| Formula | Symmetry | Theory | Result |
|---|---|---|---|
| Cl2 F1 Pu1 | R3m | r²SCAN+rVV10 | magnetization 0.64 T |
| copper aluminate | Cm | r2SCAN | magnetization 0.18 T; spin polarisation P(E_F) -100 % |
| Cs1 F6 K1 Rh1 | P312 | r2SCAN | magnetization 0.059 T |
| Mo1 Rh2 V5 | Amm2 | r2SCAN | magnetization 0.098 T; spin polarisation P(E_F) 65 % |
| TiMnCoPt | Pmmm | r2SCAN | magnetization 0.87 T; spin polarisation P(E_F) -60 % |
| Mn4 Se8 Y1 | R-3m | r2SCAN | magnetization 0.55 T; spin polarisation P(E_F) 100 % |
| Cs2 Pa2 Pu1 Te6 | C2/m | r²SCAN+rVV10 | magnetization 0.19 T; spin polarisation P(E_F) 100 % |
| Cr1 Ru1 V2 | P4/mmm | r2SCAN | magnetization 0.007 T; spin polarisation P(E_F) 58 % |